Computed values

Calculations on ErCu3S3 (erbium copper sulfide) in R-3, no. 148 with HSE06 with independent particles, at long wavelengths yield a long-wave birefringence by independent particles on HSE06's bands of 0.097 and a long-wave refractive index by independent particles on HSE06's bands of 2.67.
Calculations on Nd3GaO6 in Cmc21 with HSE06 with independent particles, at long wavelengths yield a long-wave birefringence by independent particles on HSE06's bands of 0.021 and a long-wave refractive index by independent particles on HSE06's bands of 1.91.
Calculations on K5CoO2Se in P4/mmm with HSE06 with independent particles, at long wavelengths yield a long-wave birefringence by independent particles on HSE06's bands of 0.089 and a long-wave refractive index by independent particles on HSE06's bands of 1.81.
Calculations on strontium zincate (SrZnO2) in Pnma, no. 62 with HSE06 with independent particles, at long wavelengths yield a long-wave birefringence by independent particles on HSE06's bands of 0.039 and a long-wave refractive index by independent particles on HSE06's bands of 1.86.
Calculations on Cs2KCrCl6 (cesium potassium chromium chloride) in Fm-3m, no. 225 with HSE06 with independent particles, at long wavelengths yield a long-wave birefringence by independent particles on HSE06's bands of 0.000 and a long-wave refractive index by independent particles on HSE06's bands of 1.68.
Calculations on Ti2GeO6 in P-31m with HSE06 with independent particles, at long wavelengths yield a long-wave birefringence by independent particles on HSE06's bands of 0.149 and a long-wave refractive index by independent particles on HSE06's bands of 2.26.
Calculations on CuInGeSe4 in I-4, no. 82 with HSE06 with independent particles, at long wavelengths yield a long-wave birefringence by independent particles on HSE06's bands of 0.035 and a long-wave refractive index by independent particles on HSE06's bands of 2.70.
With HSE06 with independent particles, at long wavelengths, we obtain for AuInSe2 (gold indium selenide) in I-42m, no. 121 a long-wave birefringence by independent particles on HSE06's bands of 0.024 and a long-wave refractive index by independent particles on HSE06's bands of 2.61.